DFT results

| formula | symmetry | case | theory | remark | result |
|---|---|---|---|---|---|
| Sn3Ge2Si7 | Cm, monoclinic | germanium-site arsenic (As_{Ge}) (next to 4 Si), substitution level 1/6 | vdW-DF3-opt1 | - | electronic density of states near the Fermi level (within about 0.4 eV) 0.207 states/eV per atom |
| PdNiGe | P4/nmm, tetragonal | neutral germanium-on-nickel antisite defect (Ge_{Ni}), 24 atoms per supercell, pure elements as reference | r2SCAN+rVV10 | - | formation energy E_f 3.11 eV |
| Ti2TaAl3 | Cmmm, orthorhombic | neutral titanium vacancy defect (Vac_{Ti}), periodic cell with 36 atoms | hybrid DFT (HSE06) | - | electronic density of states near the Fermi level (within about 0.4 eV) 0.520 states/eV per atom |
| B5N4P (100) surface | I-4, tetragonal | 12.1 Å slab | HSEsol | - | computed bandgap energy 1.55 eV |
| Heusler MnRu2Ga | Fm-3m, cubic | gallium-site indium (In_{Ga}), substitution level 1/8 | DFT-PBEsol | not the ground state | substitutional energy 1.52 eV |
| ScHfIr2 (100) surface | I4/mmm, tetragonal | 6.6 Å slab | r2SCAN+D3(BJ) | doubtful: it includes the strain energy of another functional's geometry | E_surf 2.37 J/m² |
| double perovskite MgLa2ZrO6 | - | - | DFT-PBEsol | doubtful | conduction-band effective mass 2.67 m_e |
| Ca6SeTe5 | C2/m | (010) surface, 13.2 Å film | HISS | - | computed E_g (direct) 2.633 eV |
| Ba2Sr2PbGeS8 | Pm, monoclinic | - | hybrid DFT (HSE06) | - | computed bandgap energy 2.34 eV |
| 5H-CaAlSi | P-6m2, hexagonal | silicon-site tin (Sn_{Si}) (site 3 of 3), substitution level 1/20 | hybrid DFT (HSE06) | - | substitutional energy 0.20 eV |
| RuRh2 | I4/mmm | (001) surface, 17.0 Å film | HISS | - | electronic density of states near the Fermi level (within about 0.2 eV) 0.742 states/eV per atom |
| Cs2TlAs | P21/m | Hg substituting for Tl, 25% Hg | hybrid DFT (HSE06) | doubtful: a missing or small moment may come from starting with too little spin, or none | computed E_gap (HOMO-LUMO) 0.000 eV; total magnetic moment per cell 0.000 Bohr magnetons; maximum local spin moment 0.000 Bohr magnetons |
| Sr2Au6Ge3 | P31m | - | DFT (r2SCAN) | - | electronic density of states near the Fermi level (within about 0.4 eV) 0.374 states/eV per atom |
| Ga2V2O7 (010) surface | C2/m, monoclinic | 8.5 Å slab | DFT-PBEsol | - | total magnetic moment per atom 0.18 Bohr magnetons per atom |
| Al8P5As3 | Pm, monoclinic | - | DFT-PBEsol | - | ΔH_f -0.52 eV per atom |
| Sc6AlGaO2 | Fmmm, orthorhombic | - | hybrid DFT (HSE06) | - | computed bandgap energy 0.00 eV |